{"compound": "gas-phase dissociation TMDSO → (CH3)2SiHOSiH(CH2)CH3 + H", "system": "parent molecule: 1,1,3,3-tetramethyldisiloxane", "method": "PBE0-D3(BJ)//ωB97X-D3(BJ)", "remark": "not checked against measurements", "bond dissociation energy at 0 K [eV]": 4.18}
{"compound": "the gas-phase dissociation WF3(OH) → WF2(OH) + F", "method": "ωB97M-V//ωB97X-D3(BJ)", "remark": "not checked against measurements; a ground state's spin is unsure", "bond dissociation energy at 0 K [eV]": 5.57}